We ran PBE+D3(BJ) on CuSbC2O6 (R-3) (remark: doubtful: it includes the strain energy of another functional's geometry) and found that its formation energy is -1.08 eV/atom. When GeTlY (Cmcm) is calculated with DFT (PBE), the computed band-gap energy is 0.00 eV. When AsIn4PSb2 (R3m) ((0001)-plane biaxial strain: -1%) is calculated with r2SCAN meta-GGA (remark: doubtful), the density of states N(E) averaged over approximately E_F ± 0.2 eV is 0.029 states/eV per atom. When Mo3Te8W (Imm2) is calculated with DFT (PBE) (remark: doubtful), the orientationally averaged effective hole mass (harmonic average) is 1.245 m₀.